DFT-PBEsol predicts that a (11-20)-oriented surface of ordered InP$_{0.8}$Sb$_{0.2}$ (R3m, rhombohedral) (8.5 Å thick) has a γ$_{surf}$ of 0.54 J/m2.